Ag8S3O [F-43m] / HSEsol / calculated band gap 2.10 eV